Computed values

| Crystal | Symmetry | Case | Method | Result |
|---|---|---|---|---|
| Mg2STe | R3m | +3% shear strain between [1-100] and [0001] | r²SCAN+SOC | energy relative to the unstrained cell 1.028 meV/atom; shear stress 0.399 GPa |
| monoclinic Pb5 Sn1 Te6 | C2/m | +2.25% (100) biaxial strain | rev-vdW-DF2 | energy relative to the unstrained cell 6.074 meV/atom; mean in-plane stress, positive in tension 1.193 GPa |